monoclinic LiYBr4 (space group C2/m, no. 12)
functional: rVV10
mean atomic volume: 29.3 Å3/atom

Sr4SSe3 (space group P4/mmm)
functional: MS-PBEl
harmonic mean of the directional hole effective masses: 0.522 mₑ

cubic LiZrRuP (space group F-43m, no. 216)
functional: LDA (VWN)
average electron effective mass: 0.57 mₑ

monoclinic In3Ga2P4Sb (space group Cm, no. 8)
functional: PET-OMAD-S (machine-learned potential)
G_Hill: 31.75 GPa
aggregate Young's modulus Y (VRH): 81.62 GPa
max. Γ phonon freq. (computed cell): 349.5 cm⁻¹
energy relative to the composition-weighted average of In5P4Sb and Ga5P4Sb in their Cm forms: 4.371 meV atom⁻¹
νH: 0.285
empirically predicted hardness HV: 4.795 GPa

trigonal Sc2O2Se (space group P-3m1, no. 164)
functional: sX-LDA
computed minimum direct energy gap: 2.569 eV

V2O (space group P-3m1)
functional: MS2
D(E) averaged from about 0.2 eV below to about 0.2 eV above EF: 0.639 states/eV per atom
average vF: 2.736 10⁵ m/s

trigonal Hf2SSe2Te (space group P3m1, no. 156), +1.5% uniaxial deformation along [11-20], cell otherwise fixed
functional: r2SCAN+D3(BJ)
frequency of the lowest Γ-point optical mode (negative values denote imaginary frequencies): 19.43 cm⁻¹

monoclinic HgMoO4 (space group C2/c, no. 15)
functional: r2SCAN
longest center-to-vertex distance in the Mo coordination polyhedron: 1.936 Å